Calculated properties

With r²SCAN, we obtain for MgBi4O8 (No. 2) an onset of the high-absorption region (α ≥ 10/μm) of 1.629 eV, a spectral reflectance at 589 nm of 18.43 %, a refractive index at 589 nm of 2.368, an extinction coefficient k at 589 nm of 0.519, a refractive index at 193 nm of 2.005 and an extinction coefficient k at 193 nm of 1.643.

With r²SCAN, we obtain for WMo2Co2 (No. 107) an E_f of 0.12 eV per atom.

With GGA-PBEsol, we obtain for Rh6Cu3AlIn2 (No. 12) a D(E) averaged from about 0.4 eV below to about 0.4 eV above E_F of 0.913 states/eV per atom, a modulus of rigidity (Hill average) of 67.56 GPa, a Hill Young's modulus E_H of 182.1 GPa, a VRH Poisson's ratio of 0.348, a longitudinal acoustic velocity (polycrystalline average) of 5.226 km s⁻¹ and a shear sound speed (polycrystalline) of 2.526 km s⁻¹.

Calculations on Mg2NiO3 (No. 164) with SevenNet-l3i5 (machine-learned potential) (remark: without LO-TO splitting) yield a top zone-centre optical mode of 560 1/cm.

With r²SCAN, we obtain for cadmium metagermanate (No. 161) (cell parameters taken from ZnGeO3) a mean NN distance of 1.909 angstrom and an average distance from the Cd site to its 3 nearest neighbors of 2.128 angstrom.

Calculations on BaCu2S2 (No. 139) with r²SCAN (remark: doubtful: the differences between the cells may be largely numerical noise or rounding) yield a lowest optical-branch frequency at the BZ center (negative for an imaginary mode) of 74.95 1/cm.

Calculations on SrAl2 (No. 191) (cell parameters taken from SrGa2) with GGA-PBEsol yield a Debye temperature (elastic) of 359.6 K.

With SCAN+rVV10, we obtain for HfZr4Se5Te5 (No. 156) (remark: doubtful: it includes the strain energy of another functional's geometry) an E_f of -1.22 eV per atom.

With PET-OMat-S (machine-learned potential), we obtain for Pt2ZnGe2 (No. 164) a lowest optical-branch frequency at the BZ center (negative for an imaginary mode) of 56.64 1/cm.

Calculations on Ga3Al2SbN3As3 (No. 157) with MACE-MPA-0 (machine-learned potential) yield a volume per atom of 17.9 Å3/atom.

With MACE-MPA-0 (machine-learned potential), we obtain for rock-salt yttrium(III) nitride (under uniaxial strain of +0.75% in the [001] direction) an E_strained − E_unstrained of 0.687 meV per atom and a uniaxial stress (+ tensile, − compressive) of 1.954 GPa.

Calculations on wolframite-type gallium orthotantalate (+3% (001) biaxial strain, out-of-plane dimension fixed) with r²SCAN (remark: doubtful: two programs disagree under PBEsol) yield an E_strained − E_unstrained of 28.23 meV per atom.

Calculations on CuAg3C4N4S4 (P1) with r²SCAN (remark: doubtful: it includes the strain energy of another functional's geometry) yield an E_f of 0.16 eV per atom.

Calculations on anhydrous copper nitroprusside (FeCuC5N6O) (biaxial ε_∥ = +1.6%, (110) plane) with r²SCAN yield a lattice strain Δd/d_0 of the (110) planes of -0.456 %.

Calculations on In2PbF4 (No. 139) with GW (G0W0@PBEsol) yield an onset of the high-absorption region (α ≥ 10/μm) of 3.315 eV, a spectral reflectance at 589 nm of 16.66 %, a refractive index at 589 nm of 2.379, an extinction coefficient k at 589 nm of 0.000, a refractive index at 193 nm of 1.263 and an extinction coefficient k at 193 nm of 1.002.

Calculations on MAX-phase Zr2InN (+6.75% [0001]/[1-100] shear strain) with HSE yield a theoretical band-gap energy of 0.00 eV.

Calculations on MoP2 (Cmc21) (+1.5% uniaxial strain along [100], other dimensions held) with GGA-PBEsol yield a D(E) averaged from about 0.2 eV below to about 0.2 eV above E_F of 0.175 states/eV per atom, an E_strained − E_unstrained of 3.173 meV per atom and a uniaxial stress (+ tensile, − compressive) of 4.671 GPa.

Calculations on La3S4 (No. 166) with r²SCAN+rVV10 yield a second-order elastic constant C33 of 36.63 GPa, a second-order elastic constant C44 of 5.26 GPa and a VRH Poisson's ratio of 0.332.

With GGA-PBEsol, we obtain for Mo2CrN (No. 194) an E_f of 0.07 eV per atom.

With PBEsol+DMFT, we obtain for Co2Mn (No. 140) a largest long-lived d-shell local moment in the paramagnetic state of 0.651 μ_B, a max. instantaneous d moment of 2.082 μ_B and a m*/m_band of 2.046.

Calculations on L12 TiPt3 (No. 221) (under uniaxial strain of -3% in the [110] direction) with HSE yield an average Fermi velocity of 3.644 10⁵ m/s.

Calculations on PbSn2ZnS4 (No. 25) with r²SCAN yield a volume per atom of 24.1 Å3/atom.

Calculations on Na2YBiTe4 (No. 10) with r²SCAN yield a bulk modulus of 31 GPa.

With GGA-PBEsol, we obtain for NbVO5 (No. 9) (under uniaxial strain of +1% in the [010] direction) (remark: doubtful) a conduction-band effective mass of 1.70 mₑ.